Simulation summary

The (01-12) face of Mg3RuO6 (space group R-3) (slab: large) was studied in r2SCAN meta-GGA, where its adsorption energy E_ads of H at the r2SCAN level equals -2.41 eV.

Within r2SCAN meta-GGA, the (01-12) face of LaScNiP2 (space group P-3m1) (spin polarization neglected) is found to have a surface energy of 1.31 J m-2.

Within r²SCAN+rVV10, the (011) face of Hg8Cd3WTe12 (space group P1) (remark: perhaps lowered by a distortion) is found to have a surface energy of 0.29 J m-2.

The (201) face of La2SnSe5 (space group Pbam) was studied in r²SCAN+rVV10, where its surface energy equals 0.64 J m-2.

Within HSE06 hybrid DFT, α-P4S4 (space group C2/c) is found to have a calculated E_g^dir of 2.94 eV.

TaTeS (space group P-3m1) was studied in r²SCAN+D4, where its cell volume per atom equals 23.8 Å³/atom.

SrCu2Zn9 (space group I41/amd) was studied in r2SCAN meta-GGA, where its G equals 51 GPa and its Young's modulus of elasticity equals 128 GPa.

CaLu2Co9 (space group R-3m) was studied in r2SCAN meta-GGA, where its magnetization M equals 1.12 μ_B/atom.